- Ta3Nb2CrN6 (space group P3): r2SCAN meta-GGA (remark: doubtful: it includes the strain energy of another functional's geometry) energy of mixing ΔE_mix (reference states: TaNbN2 and TaCrN2, both in space group P-6) 47.21 meV per atom